First-principles data

At the r²SCAN level, monoclinic Sc5Rb4S10 (#12) shows a S p-orbital weight at the Fermi level E_F of 93 %.